At the DFT-r2SCAN level, a (100)-oriented surface of monoclinic scandium sesquioxide (No. 12) (22.5 Å thin film) shows a surface energy σ of 1.19 J m⁻².

At the DFT-PBE level, pyrite-type magnesium difluoride (remark: doubtful: it includes the strain energy of another functional's geometry) shows a ΔEf of -3.44 eV/atom. Measurements on MgF2 (rutile, P42/mnm) find a formation enthalpy of -1124 kJ/mol.

According to WC, Rb2K2OBr2 (Imm2) has a calculated widest DOS gap near the Fermi level EF of 0.771 eV and a calculated energy of the lowest unoccupied state relative to the highest occupied state of 0.771 eV.

At the vdW-DF-cx level, a (112̄0)-oriented surface of hexagonal NiPt (No. 187) (5.4 Å thin film) shows an average DOS within approximately ±0.2 eV of the Fermi level of 1.951 states/eV per atom, a DOS spin polarization near EF of -66.74 % and a largest local magnetic moment (spin contribution) of 0.877 μ_B.

At the DFT-r2SCAN level, a neutral O vacancy (next to 2 Sn) in Ba2ZrSnO6 (P4/mmm) (30-atom cell) shows an average outward displacement of the defect's nearest neighbors of -0.165 Å and a largest displacement of a host atom of 0.337 Å.

At the DFT (LDA) level, the (10-10) surface of wurtzite CdO (P63mc) (9.3 Å film) shows a surface energy σ of 0.95 J m⁻². As measured, CdO (Fm-3m) has a mean surface energy of 0.5 J/m² (rough surface enthalpy from heat of dissolution of powder, heat of solution calorimetry).

According to DFT-PBE, tetragonal CNV₂ (No. 123) has a volume of 8.9 Å3/atom.

According to DFT-PBE, a (001)-oriented surface of monoclinic Ag₂Al₃ (No. 12) (5.0 Å thin film) has an average DOS within approximately ±0.2 eV of the Fermi level of 0.442 states/eV per atom.

According to DFT-PBE, neutral antisite Zr on the Ta sublattice (site 3 of 3) in triclinic C₇Ta₅Zr₂ (No. 2) (28 atoms per supercell) has an average DOS within approximately ±0.4 eV of the Fermi level of 0.283 states/eV per atom.

According to optB88-vdW, rock-salt lead monoselenide (No. 225) has a calculated band gap of 0.49 eV. In the lab, it shows a band gap of 0.27 eV (cubic, 300 K).

According to PBE0@PBE, a (110)-oriented surface of orthorhombic O₄SiSn (No. 20) (15.8 Å thin film) has a calculated minimum direct energy gap of 5.219 eV.

At the DFT-PBEsol level, tetragonal Al₂In₃P₅ (No. 119) (remark: doubtful) shows a one-third of the trace of the high-frequency dielectric tensor of 9.881 and a directionally averaged long-wavelength refractive index of 3.143.

At the DFT-PBE level, neutral interstitial Si in cubic C₃GeSi₄ (No. 215) (32-atom simulation cell, with respect to the elemental phases) shows an energy of formation of 2.39 eV.

According to HSE06@PBE, trigonal GaIn₃Se₄ (No. 156) has a calculated widest DOS gap near the Fermi level EF of 0.977 eV and a calculated energy of the lowest unoccupied state relative to the highest occupied state of 0.977 eV.

At the DFT-r2SCAN level, a (100)-oriented surface of monoclinic CN₂Ti₃ (No. 12) (4.5 Å thin film) shows an average nearest-neighbor distance of 2.064 Å, a separation of the film's two opposite outermost atomic planes of 3.099 Å and a smallest interatomic separation of 2.016 Å.

According to DFT-r2SCAN, a (101̄0)-oriented surface of hexagonal N₃NbTa₂ (No. 190) (4.5 Å thin film) has an electron work function of 4.44 eV.

According to MEAM (force field), the (10-10) surface of hcp Pt (P63/mmc) (7.2 Å film) has a surface energy σ of 1.42 J m⁻². Measurements on Pt (Fm-3m) find a mean surface energy of 2.28 J/m² (solid at melting point).

According to DFT-PBE, the (010) surface of TiTaSiGe (Cm) (5.3 Å film) has an average nearest-neighbor distance of 2.515 Å, a separation of the film's two opposite outermost atomic planes of 4.017 Å and a smallest interatomic separation of 2.440 Å.

According to rev-vdW-DF2, wurtzite SiGe (P63mc) has a ΔEf of 0.06 eV/atom.

At the DFT-r2SCAN level, a (110)-oriented surface of B2 ruthenium monoaluminide (6.3 Å thin film) shows an average DOS within approximately ±0.2 eV of the Fermi level of 0.801 states/eV per atom.

At the DFT-r2SCAN level, a (110)-oriented surface of orthorhombic AgS₃Ta (No. 63) (13.0 Å thin film) shows a surface energy σ of 0.87 J m⁻².

According to DFT-PBE, α-trilithium nitride (remark: doubtful: it includes the strain energy of another functional's geometry) has a ΔEf of -0.35 eV/atom. As measured, Li3N (P6/mmm) has a formation enthalpy of -0.42639 eV/atom (298 K).

According to DFT-PBEsol, monoclinic Na₂Sb₂SeTe₃ (No. 6) has an average nearest-neighbor distance around Te (CN = 6) of 3.130 Å and an average nearest-neighbor distance around Se (CN = 6) of 2.988 Å.

At the PET-OMAD-S (machine-learned potential) level, a (100)-oriented surface of tetragonal NbTi₃ (No. 139) (3.9 Å thin film) shows a surface energy σ of 1.57 J m⁻².

At the DFT-PBEsol level, Bi substituting for Mo (site 3 of 4) in Mo4S7Se (Pm) (1 in 8) (remark: doubtful: it includes the strain energy of another functional's geometry) shows a substitution energy E_sub of 6.32 eV.

At the HSE06@PBE level, rhombohedral HfO₃Zn (No. 161) shows a calculated band gap of 5.14 eV.

According to SCAN, trigonal Cr₃N₆Nb₂Ta (No. 157) has a total magnetic moment per atom of 0.39 Bohr magnetons per atom.

According to DFT-r2SCAN, orthorhombic Al₂TaTi (No. 47) has an average DOS within approximately ±0.2 eV of the Fermi level of 0.543 states/eV per atom and a mean magnitude of the group velocity on the Fermi surface of 4.648 10⁵ m/s.

At the PET-MAD-S 1.6 (machine-learned potential) level, hexagonal As₃NSi₃ (No. 176) (remark: without LO-TO splitting) shows a highest-frequency Γ mode without LO–TO splitting of 834 1/cm.

At the DFT (LDA) level, a neutral Sn vacancy in antifluorite dimagnesium stannide (24 atoms per supercell) (remark: doubtful) shows an average DOS within approximately ±0.4 eV of the Fermi level of 0.228 states/eV per atom.

According to DFT-PBEsol, monoclinic carborundum (No. 5) has an average DOS within approximately ±0.4 eV of the Fermi level of 0.196 states/eV per atom.

At the DFT-PBE level, monoclinic ClI₃Tl₂Zn (No. 4) shows an average nearest-neighbor distance for iodine atoms of 2.643 Å and an average nearest-neighbor distance for chlorine atoms of 2.302 Å.